Calculated properties

1. tetragonal AlIn4Sb5 [I-4]: r2SCAN meta-GGA ΔE_f -0.2 eV atom⁻¹
2. SrMgCdN2 [I4mm]: r2SCAN meta-GGA ΔE_f -0.3 eV atom⁻¹
3. ZnSiSb2 [I-42d]: DFT (PBEsol) m_h* (harmonic average over directions) 0.088 m_0, shear modulus (VRH average) 32.12 GPa, VRH-averaged elastic modulus E 81.06 GPa, C11 86.61 GPa, C12 41.35 GPa, C13 42.26 GPa
4. tetragonal In2ScLuN4 [I4/mmm], at 8 GPa: r2SCAN meta-GGA average volume per atom 12 Å³ per atom
5. cubic double perovskite MnSr2TeO6: DFT (PBEsol) (remark: not the ground state) shear modulus (VRH average) 60.50 GPa, VRH-averaged elastic modulus E 158.7 GPa, C11 201.4 GPa, C12 109.9 GPa, C44 72.93 GPa, highest spin magnetic moment among all atomic sites 3.991 Bohr magnetons
6. monoclinic Al3PAsSb [Cm]: DFT (PBEsol) lowest zone-center optical phonon frequency (negative if imaginary) 73.05 cm-1
7. tetragonal Cu2NiNb [P4mm]: MACE-MPA-0 (machine-learned potential) (remark: doubtful: it relaxed to a cell whose proportions differ from the given one's by over 8%) C44 92.96 GPa, VRH Poisson's ratio 0.351, longitudinal wave speed c_L in a polycrystal 4.995 km/s, shear sound speed (polycrystalline) 2.391 km/s, elastic Debye temperature θ_D 337.3 K
8. rhombohedral Zn4CdSe2Te3 [R3m], on the lattice of CdZn4S2Te3: r2SCAN meta-GGA calculated band gap 1.2 eV
9. trigonal Ca2SrF6 [P-31m]: DFT-LDA calculated band gap 6.7 eV
10. cubic Na2CsAs [Fm-3m]: PBE0-1/3 calculated E_g^dir 2.260 eV
11. orthorhombic TaTi2 [Cmcm]: DFT (PBEsol) calculated band gap 0.0 eV
12. monoclinic Cs2FrI2Br [Cm]: DFT (PBEsol) shear modulus (VRH average) 4.67 GPa, VRH-averaged elastic modulus E 12.17 GPa, VRH Poisson's ratio 0.303, longitudinal wave speed c_L in a polycrystal 1.971 km/s, shear sound speed (polycrystalline) 1.047 km/s